Simulation summary

An O atom (of a hydroxyl; neighbours Ga at 1.95 Å (which has 5 O), Ga at 2.06 Å (5 O), In at 2.39 Å (6 O); H at 0.973 Å; 0.97 Å from the defect) at interstitial H (charge +1; as a hydroxyl; nearest metals Ga at 2.3 Å, Ga at 2.4 Å, In at 2.8 Å, Ga at 3.0 Å and Ga at 3.0 Å) in amorphous In-Ga oxide (In:Ga = 1:2) was studied in r2SCAN with a full core hole (remark: such values missed their lab check; a learned potential made the glass), where its shift of the onset of the O K-edge absorption (relative to the same atom without the defect) equals 1.85 eV and its shift of the centroid of the O K-edge absorption (relative to the same atom without the defect) equals 0.56 eV.
Within r2SCAN with a full core hole, an O atom (neighbours Ga at 1.84 Å (which has 4 O), In at 2.18 Å (6 O), In at 2.20 Å (5 O); 2.19 Å from the defect) at an O vacancy (charge +2; the missing O was bonded to 2 In and 1 Ga; nearest metals In at 2.0 Å, In at 2.1 Å, Ga at 2.4 Å, In at 2.9 Å and Ga at 3.4 Å) in amorphous oxide of In and Ga in the atomic ratio 2:1 (remark: such values missed their lab check; a learned potential made the glass; includes a lasting rearrangement of the glass) is found to have a shift of the onset of the O K-edge absorption (relative to the same atom without the defect) of 0.07 eV and a shift of the centroid of the O K-edge absorption (relative to the same atom without the defect) of -0.51 eV.
Within r2SCAN with a full core hole, an O atom (neighbours In at 2.01 Å (which has 5 O), In at 2.12 Å (4 O), In at 2.15 Å (6 O); 3.02 Å from the defect) at an O vacancy (charge 0; the missing O was bonded to 3 In and 1 Ga; nearest metals In at 1.8 Å, Ga at 1.9 Å, In at 2.6 Å, In at 3.4 Å and In at 3.6 Å) in amorphous In-Ga-Zn oxide (In:Ga:Zn = 2:1:1) (remark: such values missed their lab check; a learned potential made the glass) is found to have a shift of the onset of the O K-edge absorption (relative to the same atom without the defect) of -0.71 eV and a shift of the centroid of the O K-edge absorption (relative to the same atom without the defect) of 0.04 eV.
An O atom (neighbours Ga at 1.89 Å (which has 5 O), Ga at 1.91 Å (5 O), Zn at 2.09 Å (4 O), Zn at 2.32 Å (5 O); 3.71 Å from the defect) at an O vacancy (charge +2; the missing O was bonded to 1 Ga and 3 Zn; nearest metals Ga at 2.1 Å, Zn at 2.7 Å, Zn at 2.8 Å, Zn at 2.9 Å and Ga at 3.2 Å) in amorphous oxide of Ga and Zn in the atomic ratio 1:1 was studied in LAK with a full core hole on r2SCAN geometries (remark: such values missed their lab check; a learned potential made the glass; includes a lasting rearrangement of the glass), where its shift of the onset of the O K-edge absorption (relative to the same atom without the defect) equals 0.03 eV and its shift of the centroid of the O K-edge absorption (relative to the same atom without the defect) equals -0.13 eV.
An O atom (neighbours Ga at 1.83 Å (which has 4 O), Zn at 1.88 Å (4 O), Zn at 1.92 Å (4 O); 3.75 Å from the defect) at an O vacancy (charge +2; the missing O was bonded to 1 Ga and 2 Zn; nearest metals Zn at 2.4 Å, Ga at 2.4 Å, Zn at 3.0 Å, Zn at 3.2 Å and Zn at 3.5 Å) in amorphous Ga-Zn oxide (Ga:Zn = 1:2) was studied in r2SCAN with half a core hole (remark: such values missed their lab check; a learned potential made the glass), where its shift of the onset of the O K-edge absorption (relative to the same atom without the defect) equals -0.40 eV and its shift of the centroid of the O K-edge absorption (relative to the same atom without the defect) equals 0.23 eV.
An O atom (of a hydroxyl; neighbours In at 2.20 Å (which has 6 O), In at 2.22 Å (6 O), In at 2.22 Å (6 O); H at 0.982 Å; 0.98 Å from the defect) at interstitial H (charge +1; as a hydroxyl; nearest metals Zn at 2.4 Å, Zn at 2.4 Å, In at 2.7 Å, In at 2.7 Å and In at 2.7 Å) in low-density amorphous structure of InGaZnO₄ at 5.24 grams per cubic centimetre was studied in r2SCAN with half a core hole (remark: such values missed their lab check; a learned potential made the glass), where its shift of the onset of the O K-edge absorption (relative to the same atom without the defect) equals 2.44 eV and its shift of the centroid of the O K-edge absorption (relative to the same atom without the defect) equals 1.97 eV.
Within r2SCAN with half a core hole, an O atom (neighbours Ga at 1.89 Å (which has 4 O), Ga at 1.93 Å (4 O), Ga at 1.94 Å (4 O); 2.22 Å from the defect) at an O vacancy (charge +2; the missing O was bonded to 3 Ga; nearest metals Ga at 2.2 Å, Ga at 2.3 Å, Ga at 2.4 Å, Ga at 2.9 Å and Ga at 3.3 Å) in amorphous oxide of Ga and Zn in the atomic ratio 5:1 (remark: such values missed their lab check; a learned potential made the glass) is found to have a shift of the onset of the O K-edge absorption (relative to the same atom without the defect) of 0.31 eV and a shift of the centroid of the O K-edge absorption (relative to the same atom without the defect) of -0.51 eV.
Within r2SCAN with half a core hole, an O atom (neighbours Ga at 1.86 Å (which has 4 O), Zn at 2.15 Å (5 O), In at 2.19 Å (5 O), In at 2.23 Å (6 O); 3.33 Å from the defect) at an O vacancy (charge 0; the missing O was bonded to 2 In and 2 Ga; nearest metals Ga at 1.7 Å, In at 1.9 Å, Ga at 2.6 Å, In at 2.7 Å and Ga at 3.6 Å) in amorphous indium gallium zinc oxide with an atomic ratio of In:Ga:Zn = 2:3:1 (remark: such values missed their lab check; a learned potential made the glass) is found to have a shift of the onset of the O K-edge absorption (relative to the same atom without the defect) of 0.11 eV and a shift of the centroid of the O K-edge absorption (relative to the same atom without the defect) of 0.09 eV.
Within r2SCAN with a full core hole, an O atom (neighbours In at 2.22 Å (which has 6 O), In at 2.22 Å (5 O), In at 2.25 Å (6 O), In at 2.29 Å (5 O); 2.43 Å from the defect) at an O vacancy (charge +2; the missing O was bonded to 3 In; nearest metals In at 2.3 Å, In at 2.4 Å, In at 2.4 Å, In at 3.2 Å and In at 3.5 Å) in amorphous oxide of In and Zn in the atomic ratio 5:1 (remark: such values missed their lab check; a learned potential made the glass) is found to have a shift of the onset of the O K-edge absorption (relative to the same atom without the defect) of 0.13 eV and a shift of the centroid of the O K-edge absorption (relative to the same atom without the defect) of 0.08 eV.
An O atom (of a hydroxyl; neighbours Zn at 2.03 Å (which has 5 O), In at 2.27 Å (6 O), In at 2.36 Å (5 O); H at 0.984 Å; 0.98 Å from the defect) at interstitial H (charge +1; as a hydroxyl; nearest metals Zn at 2.5 Å, Zn at 2.6 Å, Zn at 2.6 Å, In at 2.6 Å and In at 2.8 Å) in amorphous oxide of In and Zn in the atomic ratio 1:1 was studied in r2SCAN with a full core hole (remark: such values missed their lab check; a learned potential made the glass), where its shift of the onset of the O K-edge absorption (relative to the same atom without the defect) equals 1.64 eV and its shift of the centroid of the O K-edge absorption (relative to the same atom without the defect) equals 1.10 eV.
Within LAK with a full core hole on r2SCAN geometries, an O atom (of a hydroxyl; neighbours Ga at 1.87 Å (which has 4 O), In at 2.24 Å (6 O), Zn at 2.49 Å (4 O); H at 0.973 Å; 0.97 Å from the defect) at interstitial H (charge +1; as a hydroxyl; nearest metals Ga at 2.3 Å, Ga at 2.6 Å, In at 2.7 Å, Zn at 3.0 Å and Ga at 3.2 Å) in amorphous In-Ga-Zn oxide (In:Ga:Zn = 1:4:1) (remark: such values missed their lab check; a learned potential made the glass) is found to have a shift of the onset of the O K-edge absorption (relative to the same atom without the defect) of 2.37 eV and a shift of the centroid of the O K-edge absorption (relative to the same atom without the defect) of 1.03 eV.
Within r2SCAN with half a core hole, an O atom (neighbours Ga at 1.93 Å (which has 4 O), Zn at 1.98 Å (4 O), In at 2.27 Å (5 O), In at 2.31 Å (6 O); 2.77 Å from the defect) at an O vacancy (charge +2; the missing O was bonded to 2 In, 1 Ga and 1 Zn; nearest metals In at 1.9 Å, Ga at 2.0 Å, In at 2.6 Å, In at 2.9 Å and Zn at 3.2 Å) in amorphous indium gallium zinc oxide with an atomic ratio of In:Ga:Zn = 3:1:2 (remark: such values missed their lab check; a learned potential made the glass; includes a lasting rearrangement of the glass) is found to have a shift of the onset of the O K-edge absorption (relative to the same atom without the defect) of 0.04 eV and a shift of the centroid of the O K-edge absorption (relative to the same atom without the defect) of -0.09 eV.
Within r2SCAN with a full core hole, an O atom (of a hydroxyl; neighbours In at 2.14 Å (which has 5 O), In at 2.17 Å (6 O); H at 0.966 Å; 0.97 Å from the defect) at interstitial H (charge +1; as a hydroxyl; nearest metals In at 2.8 Å, Zn at 2.8 Å, In at 2.9 Å, Ga at 3.4 Å and In at 3.7 Å) in amorphous indium gallium zinc oxide with an atomic ratio of In:Ga:Zn = 10:1:1 (remark: such values missed their lab check; a learned potential made the glass; includes a lasting rearrangement of the glass) is found to have a shift of the onset of the O K-edge absorption (relative to the same atom without the defect) of 1.29 eV and a shift of the centroid of the O K-edge absorption (relative to the same atom without the defect) of 1.08 eV.
An O atom (neighbours Ga at 1.84 Å (which has 4 O), Ga at 1.84 Å (4 O), Ga at 1.96 Å (5 O); 2.37 Å from the defect) at an O vacancy (charge +2; the missing O was bonded to 3 Ga; nearest metals Ga at 2.1 Å, Ga at 2.3 Å, Ga at 2.7 Å, Ga at 2.7 Å and Ga at 3.8 Å) in amorphous In-Ga oxide (In:Ga = 1:5) was studied in LAK with a full core hole on r2SCAN geometries (remark: such values missed their lab check; a learned potential made the glass), where its shift of the onset of the O K-edge absorption (relative to the same atom without the defect) equals 0.33 eV and its shift of the centroid of the O K-edge absorption (relative to the same atom without the defect) equals 0.18 eV.
An O atom (of a hydroxyl; neighbours Ga at 1.85 Å (which has 4 O), Ga at 2.09 Å (5 O); H at 0.987 Å; 0.99 Å from the defect) at interstitial H (charge +1; as a hydroxyl; nearest metals Ga at 2.3 Å, Ga at 2.4 Å, Ga at 2.6 Å, Zn at 2.6 Å and Zn at 3.0 Å) in amorphous Ga-Zn oxide (Ga:Zn = 2:1) was studied in r2SCAN with half a core hole (remark: such values missed their lab check; a learned potential made the glass), where its shift of the onset of the O K-edge absorption (relative to the same atom without the defect) equals 1.19 eV and its shift of the centroid of the O K-edge absorption (relative to the same atom without the defect) equals 0.73 eV.